Simulation summary

Within r2SCAN, Ti3Pd2In3 (Immm) is found to have a N_3d(E_F) of Ti in states/(eV·Ti atom) of 0.75, a N_4d(E_F) of Pd in states/(eV·Pd atom) of 0.32, a N_5s(E_F) of In in states/(eV·In atom) of 0.009 and a N_5p(E_F) of In in states/(eV·In atom) of 0.18.
Within r²SCAN+U, CaNi2(AsO4)2 (R-3) is found to have a K/μ of 2.01, a longitudinal sound velocity of 5.41 km s⁻¹, a transverse sound velocity of 2.96 km s⁻¹, a mean sound velocity v_m of 3.30 km s⁻¹, a T_D of 435 K and a κ_L,min of 1.2 W/m·K.
Fr2Rb5O2Br3 (I4/mmm) was studied in HSE06, where its computed minimum direct band gap equals 1.76 eV, its computed E_g (with SOC) equals 1.75 eV and its computed lowest direct bandgap including spin-orbit interaction equals 1.75 eV.
Within r2SCAN, BaPdMoO6 (P312) is found to have a ΔE(VB1–VB2) of 0.41 eV.
Within r²SCAN+U, NiP2O7 (P-1) is found to have a net magnetic moment μ of 0.4 μ_B/atom.
Within r2SCAN, Sr2MgAg3 (Fmmm) is found to have an E_form of -0.2 eV/atom.
CaCoIrP2 (I-4m2) was studied in r2SCAN, where its DOS(E_F) equals 0.33 per eV per atom.
La3Au8In3 (Immm) was studied in r2SCAN, where its CIE L* equals 83, its redness (a*) equals 1, its CIELAB b* equals 11 and its CIE 1976 a,b chroma equals 11.
SnMoF6 (P-1) was studied in r²SCAN+U, where its n(Sn 5s) per atom summed over filled states equals 1.9, its tin 5s band centre (filled states only, valence band top at zero) equals -3.36 eV, its n(Sn 5p) per atom summed over filled states equals 0.6, its tin 5p band centre (filled states only, valence band top at zero) equals -5.30 eV, its n(Mo 4d) per atom summed over filled states equals 3.4 and its molybdenum 4d band centre (filled states only, valence band top at zero) equals -3.95 eV.
Within r2SCAN, LaCo2As2 (P4/nmm) is found to have an ε_2 at 0.5 eV excluding the intraband (Drude) term of 54, an ε_2 at 0.75 eV excluding the intraband (Drude) term of 31, an ε_2 at 1 eV excluding the intraband (Drude) term of 23, an ε_2 at 1.25 eV excluding the intraband (Drude) term of 16, an ε_2 at 1.5 eV excluding the intraband (Drude) term of 15 and an ε_2 at 2 eV excluding the intraband (Drude) term of 14.
Cs2NaCo(CN)6 (P21/c) was studied in r2SCAN, where its pressure coefficient of the band gap dE_g/dP equals 53.7 meV/GPa, its computed bandgap volume deformation potential α_V equals -1.17 eV, its computed change in the smallest direct energy gap per unit volumetric strain equals -1.17 eV and its B equals 21.8 GPa.
Li2ZnF4 (C2/m) was studied in r²SCAN shifted to the HSE06 gap, where its photon energy hν at the 1 per micron onset of direct absorption equals 8.33 eV, its computed blueshift of the absorption onset from the bandgap equals 0.70 eV, its photon energy hν at the 10 per micron onset of direct absorption equals 9.19 eV, its coefficient of direct absorption for 589 nm light equals 0.00 per μm and its ideal solar conversion efficiency of a 0.5 micron thick PV cell without phonon-assisted absorption equals 0.0 %.
Within r2SCAN, LiTl2SbO6 (R3) is found to have a m*_DOS (electrons) of 0.26 m₀, an effective density of states in the conduction band at room temperature of 3.4e+18 cm⁻³, a spacing of the two lowest CBs of 2.55 eV, a m_h* of 3.4 m₀, a hole DOS mass m_dh of 7.9 m₀ and an effective DOS N_v (T = 300 K) of 5.6e+20 cm⁻³.
CaY2Ir2 (P4/mbm) was studied in r2SCAN, where its bulk modulus K equals 93 GPa.
Within r2SCAN, PbBi2Ta2O9 (Cmcm) is found to have an electric field gradient V_zz at Pb of 10.8 ×10²¹ V/m², an EFG asymmetry parameter η at the Pb site of 0.99, an electric field gradient V_zz at Bi of -43.4 ×10²¹ V/m², an EFG asymmetry parameter η at the Bi site of 0.18, a Bi quadrupolar coupling magnitude of 442 MHz and a highest Bi NQR frequency of 73.5 MHz.
CsCoPuSe3 (Cmcm) was studied in r²SCAN+rVV10, where its net magnetic moment μ equals 0.0 μ_B/atom.
Within r2SCAN, CaLaAgZn (F-43m) is found to have a DOS(E_F) of 0.64 per eV per atom.
Within r2SCAN, NdCo4B4 (P42/n) (remark: 4f moments left out) is found to have a slope of ln(magnetic moment) vs. ln(volume) of 11.8 and a B of 200 GPa.
ScAu8Zn4 (I4/mmm) was studied in r2SCAN, where its modulus of rigidity (G) equals 26.5 GPa, its Young's modulus E equals 73.2 GPa, its transverse contraction ratio equals 0.38, its crystal density equals 14 g/cm3, its B equals 102 GPa and its universal elastic anisotropy (A_U) equals 0.25.
Within r²SCAN shifted to the HSE06 gap, AgB2O4 (I-42d) is found to have a computed blueshift of the absorption onset from the bandgap of 0.07 eV, a photon energy hν at the 10 per micron onset of direct absorption of 2.29 eV, a coefficient of direct absorption for 589 nm light of 1.6 per μm and an ideal solar conversion efficiency of a 0.5 micron thick PV cell without phonon-assisted absorption of 20.5 %.
Ti3Pd2Cu2As4 (Pm) was studied in r2SCAN, where its atomic volume equals 16 Å³/atom.
Within r2SCAN, CaAg5 (P6/mmm) is found to have an elastic tensor component C11 of 110 GPa, an elastic tensor component C12 of 54.4 GPa, an elastic tensor component C13 of 56.1 GPa, an elastic tensor component C33 of 141 GPa and an elastic tensor component C44 of 26.1 GPa.
Pd2Ag3Au2 (C2/m) was studied in r2SCAN, where its computed E_g (with SOC) equals 0.00 eV.
Hf6MnP2 (P-62m) was studied in r2SCAN, where its Fermi-level DOS including spin-orbit effects equals 0.52 per eV per atom and its cohesive energy with SOC equals 5.83 eV/atom.